DFT results

PET-OMat-S (machine-learned potential) predicts that rhombohedral MgHg₃S₃Se (R3m, rhombohedral) (remark: without LO-TO splitting) has a maximum zone-center phonon frequency (no LO-TO splitting) of 330 cm⁻¹.